Computed values

LaZnSbO [P4/nmm] was studied in r2SCAN meta-GGA, where its elastic modulus c11 equals 150 GPa, its elastic modulus c12 equals 32.6 GPa, its elastic modulus c13 equals 40.7 GPa, its elastic modulus c33 equals 84.4 GPa, its elastic modulus c44 equals 14.9 GPa and its elastic modulus c66 equals 35.7 GPa.
Within r2SCAN+rVV10, Fr3Rb2(O2)4 [C2/m] is found to have a density of states at the Fermi level with spin-orbit coupling of 0.62 per eV per atom.
Within r2SCAN meta-GGA, TmN [Fm-3m] is found to have a Bader volume averaged over Tm sites of 12.6 Å^3 and a Bader volume averaged over N sites of 14.7 Å^3.
CsKAuF6 [Cm] was studied in r2SCAN meta-GGA, where its calculated lowest direct bandgap equals 1.22 eV and its calculated band gap in the presence of spin-orbit coupling equals 1.18 eV.
InHfNbO6 [P-31c] was studied in r2SCAN meta-GGA, where its shear elastic modulus equals 81.5 GPa, its modulus of elasticity in tension equals 212 GPa, its Poisson's ratio equals 0.30, its density ρ equals 7.22 g/cm³, its bulk modulus equals 167 GPa and its universal elastic anisotropy (AU) equals 0.29.
Co5Si [Cmmm] was studied in r2SCAN meta-GGA, where its volume equals 10.8 A^3/atom.
Within r2SCAN meta-GGA, Sc3ZnGa3 [C2/m] is found to have an elastic modulus c11 of 163 GPa, an elastic modulus c12 of 54.9 GPa, an elastic modulus c13 of 45.3 GPa, an elastic modulus c22 of 151 GPa, an elastic modulus c23 of 58.7 GPa and an elastic modulus c33 of 152 GPa.
Within r2SCAN+U, AgCoScCl6 [P-31c] is found to have a nearest-neighbour Co–Cl distance of 2.46 Å, a nearest-neighbour Sc–Cl distance of 2.49 Å and a nearest-neighbour Ag–Cl distance of 2.76 Å.
K3Sc3MoO8 [C2/m] was studied in HSE06 hybrid DFT, where its calculated lowest direct bandgap equals 1.80 eV.
Gd6CoTe2 [P-62m] was studied in r2SCAN+rVV10, where its worst-axis ρ0λ equals 47.9 ×10⁻¹⁶ Ω m² and its current spin polarization equals 31 %.
Within HSE06 hybrid DFT, InGaAsP [R3m] is found to have a calculated lowest direct bandgap of 0.71 eV, a calculated band gap in the presence of spin-orbit coupling of 0.59 eV and a calculated Eg^dir (with SOC) of 0.59 eV.
PrCuGe2 [Cmcm] was studied in r2SCAN meta-GGA, where its volume equals 19.6 A^3/atom.
KTlWS4 [P21/m] was studied in r2SCAN+rVV10, where its S 3p electron count per atom (filled states) equals 4.5 and its DOS-weighted average of E − E_VBM over occupied S 3p states equals -1.86 eV.
Within r2SCAN meta-GGA, Pd4Au2Al [P1] is found to have a Bader volume averaged over Pd sites of 16.6 Å^3, a Bader volume averaged over Au sites of 17.8 Å^3 and a Bader volume averaged over Al sites of 6.4 Å^3.
Within r2SCAN meta-GGA, Pd4Pt2Ag [R-3m] is found to have an imaginary part of the interband dielectric function at 0.5 eV of 97, an imaginary part of the interband dielectric function at 0.75 eV of 55, an imaginary part of the interband dielectric function at 1 eV of 41, an imaginary part of the interband dielectric function at 1.25 eV of 33, an imaginary part of the interband dielectric function at 1.5 eV of 27 and an imaginary part of the interband dielectric function at 2 eV of 17.
Hf3Zr2 [Cmcm] was studied in r2SCAN meta-GGA, where its worst-axis ρ0λ equals 21.1 ×10⁻¹⁶ Ω m².